With HSE06+TS (on r2SCAN+U+rVV10's structures, with its gain from restacking), we obtain for trigonal VF2 in P-3m1, trigonal (scheme: MBD-FI, parts: layers) a HSE06 exfoliation energy E_exf with TS dispersion correction of 34.9 meV/Å². With HSE06+TS, we obtain for Nb3As2Te2 in P-3m1 (scheme: MBD-FI, parts: layers) a HSE06 exfoliation energy E_exf with TS dispersion correction of 38.9 meV/Å².